DFT results

Within r²SCAN, Ba<sub>2</sub>BiIrO<sub>6</sub> in R-3, no. 148 is found to have a ρ of 8.39 g cm⁻³, an energy above the convex hull of competing phases of 20 meV/atom and an atomization energy per atom of 4.96 eV per atom.
TbPtIn<sub>5</sub> in P4/mmm, no. 123 was studied in r2SCAN+rVV10, where its ρ equals 9.60 g cm⁻³, its energy above the convex hull of competing phases equals 23 meV/atom and its N(E<sub>F</sub>) equals 0.38 per eV per atom.
Within LDA, Ti2Ta3Mo4 in I4/mmm is found to have a ρ of 12.05 g cm⁻³, an energy above the convex hull of competing phases of 53 meV/atom and a N(E<sub>F</sub>) of 1.22 per eV per atom.
Within r²SCAN, ScNiCu2 in I4/mmm is found to have a ρ of 7.25 g cm⁻³, an energy above the convex hull of competing phases of 58 meV/atom, an atomization energy per atom of 4.37 eV per atom and a N(E<sub>F</sub>) of 0.43 per eV per atom.
Sc7Cu2Te2 in Imm2 was studied in r2SCAN+rVV10, where its ρ equals 4.81 g cm⁻³, its energy above the convex hull of competing phases equals 24 meV/atom, its atomization energy per atom equals 4.49 eV per atom and its N(E<sub>F</sub>) equals 0.76 per eV per atom.
Within r2SCAN+rVV10, Sc<sub>2</sub>AsS in R-3m, no. 166 is found to have a ρ of 4.31 g cm⁻³, an energy above the convex hull of competing phases of 6 meV/atom, an atomization energy per atom of 5.54 eV per atom and a N(E<sub>F</sub>) of 0.37 per eV per atom.
K<sub>2</sub>Cu<sub>2</sub>HfSe<sub>4</sub> in C2/m, no. 12 was studied in r²SCAN, where its ρ equals 5.56 g cm⁻³, its energy above the convex hull of competing phases equals 1 meV/atom and its atomization energy per atom equals 4.03 eV per atom.
MnGa<sub>2</sub>O<sub>4</sub> in Fd-3m, no. 227 was studied in r2SCAN+rVV10, where its ρ equals 5.75 g cm⁻³, its energy above the convex hull of competing phases equals -41 meV/atom and its atomization energy per atom equals 5.12 eV per atom.
Hf<sub>5</sub>N<sub>2</sub> in C2/c, no. 15 was studied in LDA, where its ρ equals 13.92 g cm⁻³, its energy above the convex hull of competing phases equals 16 meV/atom and its N(E<sub>F</sub>) equals 0.58 per eV per atom.
CaPtZn<sub>2</sub> in Cmcm, no. 63 was studied in r²SCAN, where its ρ equals 8.05 g cm⁻³, its energy above the convex hull of competing phases equals 26 meV/atom, its atomization energy per atom equals 3.33 eV per atom and its N(E<sub>F</sub>) equals 0.50 per eV per atom.
Sc<sub>2</sub>Pd<sub>3</sub>Sn in P-3m1, no. 164 was studied in r²SCAN, where its ρ equals 8.28 g cm⁻³, its energy above the convex hull of competing phases equals 10 meV/atom, its atomization energy per atom equals 4.81 eV per atom and its N(E<sub>F</sub>) equals 0.49 per eV per atom.
LiAg5Cd4 in P-1 was studied in r²SCAN, where its ρ equals 9.07 g cm⁻³, its energy above the convex hull of competing phases equals 10 meV/atom, its atomization energy per atom equals 2.13 eV per atom and its N(E<sub>F</sub>) equals 0.27 per eV per atom.
Within r²SCAN, Nb5Al3 in I4/mcm is found to have a ρ of 6.58 g cm⁻³, an energy above the convex hull of competing phases of 48 meV/atom, an atomization energy per atom of 5.68 eV per atom and a N(E<sub>F</sub>) of 0.55 per eV per atom.
La<sub>4</sub>ThN<sub>5</sub> in I4/m, no. 87 was studied in r²SCAN, where its ρ equals 7.77 g cm⁻³, its energy above the convex hull of competing phases equals 2 meV/atom, its atomization energy per atom equals 6.18 eV per atom and its N(E<sub>F</sub>) equals 0.20 per eV per atom.
Within r²SCAN, Hf3Sb in I-4 (no spin) is found to have a ρ of 12.28 g cm⁻³, an atomization energy per atom of 5.85 eV per atom and a N(E<sub>F</sub>) of 0.547 per eV per atom. As measured, Hf3Sb (Fe3P type, I-4) has a density of 12.37 g/cm³ (X-ray density, X-ray powder diffraction).
Dy3Cu4Sn4 in Immm was studied in r²SCAN, where its ρ equals 9.00 g cm⁻³, its energy above the convex hull of competing phases equals -11 meV/atom and its N(E<sub>F</sub>) equals 0.19 per eV per atom.
Within r2SCAN+rVV10, Nb<sub>2</sub>NiSe<sub>4</sub> in P-3m1, no. 164 is found to have a ρ of 6.99 g cm⁻³, an energy above the convex hull of competing phases of 70 meV/atom, an atomization energy per atom of 5.01 eV per atom and a N(E<sub>F</sub>) of 0.37 per eV per atom.
Within r2SCAN+rVV10, L11 PdPt in R-3m, no. 166 is found to have a ρ of 16.80 g cm⁻³, an energy above the convex hull of competing phases of -4 meV/atom, an atomization energy per atom of 5.32 eV per atom and a N(E<sub>F</sub>) of 1.66 per eV per atom.
RbTaO<sub>3</sub> in Pm-3m, no. 221 was studied in r²SCAN, where its ρ equals 7.96 g cm⁻³, its energy above the convex hull of competing phases equals 24 meV/atom and its atomization energy per atom equals 6.28 eV per atom.
Within r²SCAN, Pd<sub>48</sub>AsP<sub>15</sub> in Cm, no. 8 is found to have a ρ of 9.96 g cm⁻³, an energy above the convex hull of competing phases of 1 meV/atom, an atomization energy per atom of 4.41 eV per atom and a N(E<sub>F</sub>) of 0.33 per eV per atom.
Within r²SCAN, Sr<sub>8</sub>Mn<sub>3</sub>N<sub>8</sub> in C2/m, no. 12 is found to have a ρ of 4.46 g cm⁻³, an energy above the convex hull of competing phases of 17 meV/atom, an atomization energy per atom of 4.13 eV per atom and a N(E<sub>F</sub>) of 0.24 per eV per atom.
Within r²SCAN, Ba2SrUO6 in Fm-3m is found to have a ρ of 6.53 g cm⁻³, an energy above the convex hull of competing phases of 74 meV/atom and an atomization energy per atom of 6.11 eV per atom.
Y4InN3 in P63/mmc was studied in r2SCAN+rVV10, where its ρ equals 6.01 g cm⁻³, its energy above the convex hull of competing phases equals 33 meV/atom, its atomization energy per atom equals 5.96 eV per atom and its N(E<sub>F</sub>) equals 0.23 per eV per atom.
Within r2SCAN+rVV10, Y<sub>4</sub>CdS<sub>2</sub> in Cmcm, no. 63 is found to have a ρ of 5.09 g cm⁻³, an energy above the convex hull of competing phases of 2 meV/atom, an atomization energy per atom of 5.01 eV per atom and a N(E<sub>F</sub>) of 0.69 per eV per atom.